When a recoiling In atom in InGaAs2 (CuAu-ordered zinc blende structure, bonded to 4 As, 144-atom cell at 0 K, kicked along [-0.48 -0.73 1], 14° from pointing at a bonded neighbour, on a line that passes 0.6 Å from the As atom 2.5 Å ahead) is calculated with r2SCAN molecular dynamics, the greatest kinetic energy of any other atom (after a recoil of 6.91 eV) is 4.1 eV, the greatest kinetic energy of any other atom (after a recoil of 8.29 eV) is 5.0 eV, the greatest kinetic energy of any other atom (after a recoil of 9.95 eV) is 6.1 eV, the greatest kinetic energy of any other atom (after a recoil of 10.9 eV) is 6.8 eV and the greatest kinetic energy of any other atom (after a recoil of 11.9 eV) is 7.5 eV. We ran ωB97M-V/C-PCM//B3LYP-D4 on hydrolysis of the Si-N bond of SiF2-NH in ring SiF2NH(SiH2NH), a cluster model of silicon nitride, in water (3 additional explicit water molecules, pure water, associative mechanism) (remark: this method missed its lab check) and found that its Gibbs energy of the product complex relative to the separated reactants (25 °C) is -114.8 kJ/mol.